Within PBEsol, KRbLaYTe2S2 (space group P2/m) is found to have a harmonic mean of the directional hole effective masses of 0.388 m0, a polycrystalline shear modulus in the Voigt-Reuss-Hill approximation of 19.95 GPa, a Hill Young's modulus EH of 49.65 GPa, a highest Γ-point phonon frequency of the simulation cell of 220.6 cm⁻¹, a Poisson's ratio (Voigt–Reuss–Hill average) of 0.244 and a longitudinal sound velocity vl (polycrystalline) of 3.720 km/s.